Calculated properties

We ran DLPNO-CCSD(T)/CBS//B3LYP-D4 plus ωB97M-V/SMD solvation on the Si-O hydrolysis step of Si(OH)₂-O within the strained SiO₂ model ring Si(OH)₂O(SiH₂O), in water (associative mechanism, in pure water, 3 extra water molecules treated explicitly) (remark: this method missed its lab check; no saddle was found, so a constrained structure stands in for it) and found that its Gibbs energy of the third transition state relative to the separated reactants (Si-O breaks, 25 °C) is 39.2 kJ/mol.
When one NO molecule in a-As₂Se₃ (lowest-energy site in one cell, centered 2.8 Å from the nearest atom of the pristine glass, shortest contact N–Se 2.75 Å) is calculated with r2SCAN+rVV10 (remark: not checked against measurements; a learned potential made the glass; the search can miss sites where the gas takes an electron or reacts), the solution energy (from the free gas, negative if bound) is -0.36 eV and the zero-point correction to the solution energy is 0.03 eV.
When polar orthorhombic (Pca21) HfO2 with Y on 12.5% of the cation sites and compensating vacancies on 3.12% of the O sites ((111) film at 0% biaxial strain, one quasi-random Hf28Y4O62 cell, uniform polarization reversal with oxygen crossing the cation planes, through Pbcm) is calculated with PBEsol (remark: the same calculation in r2SCAN+rVV10 missed its lab check; real films switch at far lower fields), the intrinsic coercive field from the path's steepest slope (forward) is 25.1 MV/cm and the intrinsic coercive field from the path's steepest slope (backward) is 30.6 MV/cm.
We ran PW6B95-D3(BJ)//ωB97X-D3(BJ) on the reactant complex of the gas-phase reaction Ru(acac)2(CO)2 + C6H5OH → Ru(OC6H5)(acac)(CO)2 + Hacac (singlet; second reactant: a molecular model of a phenolic hydroxyl; surface modeled: an oxidised carbon mask, or a resist; Hacac: acetylacetone (enol), acac: acetylacetonate) (remark: not checked against measurements) and found that its enthalpy at 298 K relative to the separated reactants is -44.3 kJ/mol.
We ran HSE06-D3(BJ)//r2SCAN+rVV10 with a ωB97M-V cluster correction on the etch step (*Ge)GeH2F + H(g) → *Ge• + GeH3F(g) (H• breaking the last Ge-Ge back bond) on (111) surface of germanium with one H atop every top-layer Ge atom (cell area 1.25 nm²) (remark: r2SCAN+rVV10 missed its lab check on barriers; semilocal DFT tends to lower or remove radicals' barriers) and found that its activation barrier (from the adsorbed state) is 0.27 eV, its transition-state energy (relative to the separated reactants) is 0.31 eV, its reverse barrier (from the adsorbed products) is 1.55 eV and its overall barrier (largest rise from any state to a later one, desorption included) is 0.31 eV.
We ran PBEsol on grain-boundary diffusion of Cl along the Σ11 (113)[11̄0] symmetric tilt boundary of fcc Ir (remark: the same calculation in r2SCAN missed its lab check) and found that its segregation energy from its most stable site in bulk Ir (negative if bound) is -1.13 eV.
We ran RPBE//rev-vdW-DF2 on the reaction Ru(C2H5)Cp(CO)2* → Ru(C2H5)Cp(CO)* + CO* on Ru(0001) precovered with 7.5 NH per nm² (A = 1.59 nm²) (remark: the layer has a lower arrangement that the search missed) and found that its energy of the transition state relative to the gas-phase reactant is 1.28 eV and its energy of the transition state less that on the clean surface, both relative to the gas is 1.57 eV.
When a Co-on-In substitution in InAl₃P₄ [No. 215] (ordered alloy) is calculated with HSE06 (remark: a charge may not be stable; this method missed its lab check), the highest stable charge is 1 e.
We ran ωB97X-D3(BJ) on the gas-phase oxidative addition Ir(acac)(cod) + N2H4 → Ir(acac)(NH2)2(cod) (acac: acetylacetonate, cod: 1,5-cyclooctadiene) and found that its N-N distance (broken bond, in the product) is 2.70 Å, its N-N Mayer bond order (broken bond, in the product) is 0.00, its Ir-N distance (shorter new bond in the product) is 2.03 Å, its Ir-N Mayer bond order (shorter new bond in the product) is 1.02, its Ir-N distance (longer new bond in the product) is 2.05 Å and its Ir-N Mayer bond order (longer new bond in the product) is 1.07.
When the first transition state in the aqueous oxidation of the Si-Si bond of SiHF2-SiH3 (a cluster model of silicon) by H2O2 with NH3 (3 further explicit waters, etchant at 1 mol/L, its parts already together, multistep oxidation; at this point: Si-O forms and H transfer) is calculated with B3LYP-D4/C-PCM, the Si-Si distance (bond to the leaving group) is 2.330 Å, the magnitude of the imaginary frequency is 730 cm-1, the Si-O distance (forming bond) is 2.648 Å and the angle between the forming bond and the bond to the leaving group is 73 degrees.
When a Mo-on-Zr substitution in zirconium disilicide [No. 63] is calculated with optB86b-vdW on r2SCAN geometries (remark: not checked against measurements), the solution energy (against bulk Mo and bulk Zr) is 2.24 eV.
When the ligand transfer O* + CF4 → O-CF3* + F*, which hands F to a top Si atom (originally bonded to 4 O) on amorphous SiO₂ bearing 1.4 free OH groups per nm² (cell area 1.45 nm²) is calculated with transition-state theory on RPBE//r2SCAN+rVV10 (remark: not checked against measurements; a lower path may exist; one patch of a glass that a learned potential made; the site is in a strained three-membered ring; the surface is metastable, as it has a lower form), the log10 of the rate of crossing the barrier in s⁻¹ (from the gas at 1 Torr, per free site, 150 °C) is -38.4, the log10 of the rate of crossing the barrier in s⁻¹ (from the gas at 1 Torr, per free site, 250 °C) is -30.7 and the log10 of the rate of crossing the barrier in s⁻¹ (from the gas at 1 Torr, per free site, 350 °C) is -25.5.